DFT results

When L10 CoPt is calculated with PET-OMat-S (machine-learned potential) (remark: without LO-TO splitting), the highest optical phonon frequency at Γ is 206 cm-1.
We ran PET-OMAD-S (machine-learned potential) on rhombohedral intermetallic Nb<sub>2</sub>V<sub>3</sub>Al (space group R-3m, No. 166) (ε<sub>biax</sub> = +2.4% in the (11-20) plane, all other strains zero) (remark: without LO-TO splitting) and found that its highest optical phonon frequency at Γ is 400 cm-1.
We ran r2SCAN meta-GGA on trigonal Cs<sub>2</sub>AgRhCl<sub>6</sub> (cesium silver rhodium chloride) (space group P-3m1, No. 164) (remark: without LO-TO splitting) and found that its highest optical phonon frequency at Γ is 298 cm-1.
When tetragonal MgSc<sub>2</sub>SiO<sub>6</sub> (space group I4/m, No. 87) is calculated with MACE-MPA-0 (machine-learned potential) (remark: without LO-TO splitting), the highest optical phonon frequency at Γ is 907 cm-1.
We ran PET-MAD-S 1.6+D3(BJ) (machine-learned potential) on rhombohedral Ga<sub>4</sub>AlAs<sub>5</sub> (gallium aluminum arsenide) (space group R3m, No. 160) (remark: without LO-TO splitting) and found that its highest optical phonon frequency at Γ is 381 cm-1.
When Ra3Sr3Se2O4 (space group P-1) (on the lattice of Ra3Sr3S2O4) is calculated with r2SCAN meta-GGA (remark: without LO-TO splitting), the highest optical phonon frequency at Γ is 391 cm-1.
When trigonal Ge<sub>3</sub>S<sub>4</sub>Te<sub>2</sub> (space group P3m1, No. 156) is calculated with rVV10 (remark: without LO-TO splitting), the highest optical phonon frequency at Γ is 353 cm-1.
We ran HSE06 hybrid DFT on cubic calcium ferrate(IV) (remark: without LO-TO splitting) and found that its highest optical phonon frequency at Γ is 607 cm-1.
We ran DFT (PBEsol) on orthorhombic intermetallic TaMoIrPt (space group Pmmm, No. 47) (remark: without LO-TO splitting) and found that its highest optical phonon frequency at Γ is 223 cm-1.
We ran r2SCAN meta-GGA on tetragonal ZrTaTi<sub>2</sub>Ge<sub>2</sub> (zirconium tantalum titanium germanide) (space group P4mm, No. 99) (remark: without LO-TO splitting) and found that its highest optical phonon frequency at Γ is 360 cm-1.
We ran SevenNet-l3i5 (machine-learned potential) on trigonal Li<sub>2</sub>BaSrAs<sub>2</sub> (lithium barium strontium arsenide) (space group P-3m1, No. 164) (remark: without LO-TO splitting) and found that its highest optical phonon frequency at Γ is 332 cm-1.
When triclinic Hg<sub>2</sub>PI<sub>2</sub> (space group P-1, No. 2) is calculated with r²SCAN+D3(BJ) (remark: without LO-TO splitting), the highest optical phonon frequency at Γ is 430 cm-1.
When rhombohedral NaBe<sub>4</sub>As<sub>3</sub> (sodium beryllium arsenide) (space group R-3m, No. 166) is calculated with DFT (PBEsol) (remark: without LO-TO splitting), the highest optical phonon frequency at Γ is 618 cm-1.
We ran r²SCAN+rVV10 on orthorhombic Si<sub>2</sub>Te (space group Cmcm, No. 63) (remark: without LO-TO splitting) and found that its highest optical phonon frequency at Γ is 496 cm-1.
When In4P2NSb (space group P3m1) is calculated with r2SCAN meta-GGA (remark: without LO-TO splitting), the highest optical phonon frequency at Γ is 518 cm-1.
We ran r2SCAN meta-GGA on BiInO3 (space group Pna21) (remark: without LO-TO splitting) and found that its highest optical phonon frequency at Γ is 595 cm-1.
When orthorhombic AuNCO (space group Cmcm, No. 63) is calculated with MACE-MPA-0+D3(BJ) (machine-learned potential) (remark: without LO-TO splitting), the highest optical phonon frequency at Γ is 2089 cm-1.
We ran DFT (PBEsol) on orthorhombic intermetallic Nb<sub>5</sub>Ir (space group Cmmm, No. 65) (remark: without LO-TO splitting) and found that its highest optical phonon frequency at Γ is 250 cm-1.
When tetragonal intermetallic Ag<sub>2</sub>CuSn (space group P4/mmm, No. 123) is calculated with DFT (PBEsol) (remark: without LO-TO splitting), the highest optical phonon frequency at Γ is 168 cm-1.
When cubic Ba<sub>3</sub>GeO<sub>5</sub> (space group P-43m, No. 215) is calculated with SevenNet-l3i5 (machine-learned potential) (remark: without LO-TO splitting), the highest optical phonon frequency at Γ is 683 cm-1.
When YNiHgGe2 (space group I-4m2) (on the lattice of YNiHgSi2) is calculated with r2SCAN meta-GGA (remark: without LO-TO splitting), the highest optical phonon frequency at Γ is 322 cm-1.
When cubic intermetallic PtPdAl<sub>2</sub> (space group Fm-3m, No. 225) is calculated with AM05 (remark: without LO-TO splitting), the highest optical phonon frequency at Γ is 298 cm-1.
When tetragonal Sc<sub>2</sub>AlN<sub>3</sub> (scandium aluminum nitride) (space group I4/mmm, No. 139) is calculated with GAM (remark: without LO-TO splitting), the highest optical phonon frequency at Γ is 686 cm-1.
We ran DFT (PBEsol) on CsCu3S2 (space group P-3m1) (remark: without LO-TO splitting) and found that its highest optical phonon frequency at Γ is 437 cm-1.
We ran rVV10 on monoclinic WMo<sub>2</sub>S<sub>2</sub>Se<sub>4</sub> (space group Cm, No. 8) (+2.4% uniaxial strain parallel to [010]) (remark: without LO-TO splitting) and found that its highest optical phonon frequency at Γ is 379 cm-1.
When 4H-elemental silver (space group P6<sub>3</sub>/mmc, No. 194) (+1.2% uniaxial strain parallel to [11-20]) is calculated with MACE-MPA-0 (machine-learned potential) (remark: without LO-TO splitting), the highest optical phonon frequency at Γ is 146 cm-1.
We ran PET-OMAD-S (machine-learned potential) on orthorhombic Hf<sub>3</sub>CN<sub>2</sub> (space group Immm, No. 71) (remark: without LO-TO splitting) and found that its highest optical phonon frequency at Γ is 628 cm-1.
When orthorhombic PbSi<sub>3</sub>CGe<sub>3</sub> (space group Pmm2, No. 25) (+3.6% (100) biaxial strain) is calculated with GFN1-xTB (tight binding) (remark: without LO-TO splitting), the highest optical phonon frequency at Γ is 689 cm-1.
When tetragonal intermetallic MgMo<sub>2</sub>Au<sub>3</sub> (space group P4/mmm, No. 123) is calculated with SevenNet-l3i5 (machine-learned potential) (remark: without LO-TO splitting), the highest optical phonon frequency at Γ is 281 cm-1.
When BaFe2C2 (space group I4/mmm) (-1.5% biaxial strain in the (001) plane) is calculated with HSE06 hybrid DFT (remark: without LO-TO splitting), the highest optical phonon frequency at Γ is 627 cm-1.
We ran DFT (PBEsol) on rock-salt hafnium monocarbide (space group Fm-3m, No. 225) (remark: without LO-TO splitting) and found that its highest optical phonon frequency at Γ is 451 cm-1.
When hexagonal zinc(II) oxide (space group P6<sub>3</sub>mc, No. 186) (-0.5% (11-20) biaxial strain) is calculated with r2SCAN meta-GGA (remark: without LO-TO splitting), the highest optical phonon frequency at Γ is 566 cm-1.